Calculated properties

A (110)-oriented film of InSb (around 12 angstroms thick, outermost antimony swapped out for nitrogen) was studied in DFT (r2SCAN), where its electron work function equals 4.10 eV.

Within DFT-PBEsol, Sn substituting for As (next to 4 In) in In5AlP4As2 (P3m1) (1 in 8) (remark: doubtful: the moment doesn't fit the electron count, so bands are partly filled on this k-mesh) is found to have a total magnetization of the cell of 0.618 Bohr magnetons and a largest on-site spin moment of 0.132 Bohr magnetons.

Within DFT-PBEsol, the (100) surface of InN<sub>3</sub>ScY (C2/m) (film 4.9 angstroms in thickness) is found to have an electron work function of 3.20 eV.

Ni2GeSi (P21) was studied in DFT (LDA), where its ΔH<sub>f</sub> equals -0.35 eV atom⁻¹.